{"formula": "Tl2Cd13Te16", "sg": "P-4m2", "case": "(201)-oriented surface", "xc": "r2SCAN+rVV10", "remark": "may be polar", "surface energy σ [J/m^2]": 0.44}
{"formula": "TlSrO2", "sg": "R-3m", "case": "(10-17)-oriented surface", "xc": "r2SCAN meta-GGA", "remark": "perhaps lowered by a distortion", "surface energy σ [J/m^2]": 0.11}
{"formula": "L12 triiron aluminide", "case": "(110)-oriented surface", "xc": "r2SCAN meta-GGA", "surface energy σ [J/m^2]": 2.44}
{"formula": "C49 zirconium disilicide", "case": "(131)-oriented surface", "xc": "r2SCAN meta-GGA", "surface energy σ [J/m^2]": 1.61}
{"formula": "S-MgCuAl2", "case": "(170)-oriented surface", "xc": "r2SCAN meta-GGA", "surface energy σ [J/m^2]": 1.14}
{"formula": "Cs2AuF", "sg": "Pnma", "case": "(010) surface", "xc": "r2SCAN+rVV10", "surface energy σ [J/m^2]": 0.25}
{"formula": "Sm4(HO2)(SeO3)4(OH)3·4H2O", "sg": "P1", "case": "(001)-oriented surface", "xc": "r2SCAN+rVV10", "surface energy σ [J/m^2]": 0.29}
{"formula": "barite-type strontium fluoroberyllate", "case": "(211)-oriented surface", "xc": "r2SCAN meta-GGA", "surface energy σ [J/m^2]": 0.52}
{"formula": "ZnW6O12", "sg": "R-3", "case": "(3-1-21)-oriented surface", "xc": "r2SCAN meta-GGA", "surface energy σ [J/m^2]": 1.57}
{"formula": "tetraarsenic trisulfide (As4S3)", "sg": "Pnma", "case": "(101)-oriented surface", "xc": "r2SCAN+rVV10", "surface energy σ [J/m^2]": 0.16}
{"formula": "LaTi3TaN5", "sg": "Pmmn", "case": "(106)-oriented surface", "xc": "r2SCAN meta-GGA", "surface energy σ [J/m^2]": 1.20}
{"formula": "Ag2ZnSnS4", "sg": "I-42m", "case": "(110) surface", "xc": "r2SCAN meta-GGA", "surface energy σ [J/m^2]": 0.47}
{"formula": "6H-BN", "sg": "P63mc", "case": "(21-30) surface", "xc": "r2SCAN+rVV10", "surface energy σ [J/m^2]": 3.16}
{"formula": "CaSc7V7O28(SO4)", "sg": "I222", "case": "(100)-oriented surface", "xc": "r2SCAN meta-GGA", "surface energy σ [J/m^2]": 0.81}
{"formula": "Mg2CoNi3", "sg": "P6_3/mmc", "case": "(21-30)-oriented surface", "xc": "r2SCAN meta-GGA", "surface energy σ [J/m^2]": 1.78}
{"formula": "Be2SiS2Br4", "sg": "Ibam", "case": "(150)-oriented surface", "xc": "r2SCAN meta-GGA", "surface energy σ [J/m^2]": 0.03}
{"formula": "LiLa3SnTe3", "sg": "Cc", "case": "(13-1)-oriented surface", "xc": "r2SCAN+rVV10", "remark": "may be polar", "surface energy σ [J/m^2]": 0.74}
{"formula": "Ta3WNi2", "sg": "Fmm2", "case": "(012) surface, no spin", "xc": "r2SCAN meta-GGA", "surface energy σ [J/m^2]": 3.10}
{"formula": "LiMgOF", "sg": "P4/mmm", "case": "(210) surface", "xc": "r2SCAN meta-GGA", "surface energy σ [J/m^2]": 0.39}
{"formula": "Zr5Pb3O", "sg": "P6_3/mcm", "case": "(10-11)-oriented surface", "xc": "DFT (PBEsol)", "surface energy σ [J/m^2]": 1.42}
{"formula": "Cs16Rb8La8H4OF42", "sg": "P1", "case": "(011)-oriented surface", "xc": "r2SCAN meta-GGA", "surface energy σ [J/m^2]": 0.26}
{"formula": "Sr4As2O", "sg": "I4/mmm", "case": "(001) surface", "xc": "r2SCAN+rVV10", "surface energy σ [J/m^2]": 0.66}
{"formula": "Cu3Zn2TaO6", "sg": "C2/m", "case": "(100)-oriented surface", "xc": "r2SCAN meta-GGA", "surface energy σ [J/m^2]": 0.81}
{"formula": "TaNb2B6", "sg": "P6/mmm", "case": "(30-32)-oriented surface", "xc": "r2SCAN meta-GGA", "surface energy σ [J/m^2]": 1.99}
{"formula": "Ta5Ge3", "sg": "I4/mcm", "case": "(111)-oriented surface", "xc": "r2SCAN meta-GGA", "surface energy σ [J/m^2]": 2.16}
{"formula": "PdV2O6", "sg": "P-1", "case": "(100)-oriented surface", "xc": "r2SCAN+U+rVV10", "surface energy σ [J/m^2]": 0.74}
{"formula": "Mg6TiO8", "sg": "C2", "case": "(001) surface", "xc": "r2SCAN meta-GGA", "surface energy σ [J/m^2]": 1.56}
{"formula": "Ca3ScAlSiS8", "sg": "Pc", "case": "(102) surface", "xc": "r2SCAN meta-GGA", "surface energy σ [J/m^2]": 0.67}
{"formula": "MgMnTeO6", "sg": "P312", "case": "(0001)-oriented surface, a different cut", "xc": "r2SCAN+U", "remark": "may be polar", "surface energy σ [J/m^2]": 1.66}
{"formula": "RbSr3Cu11CoO16", "sg": "C2/m", "case": "(010)-oriented surface", "xc": "r2SCAN meta-GGA", "surface energy σ [J/m^2]": 1.14}
{"formula": "Sr11As6O2", "sg": "P-4m2", "case": "(101) surface", "xc": "r2SCAN meta-GGA", "remark": "may be polar", "surface energy σ [J/m^2]": 0.69}
{"formula": "BaHf6N9", "sg": "P2/m", "case": "(211)-oriented surface", "xc": "r2SCAN meta-GGA", "surface energy σ [J/m^2]": 0.82}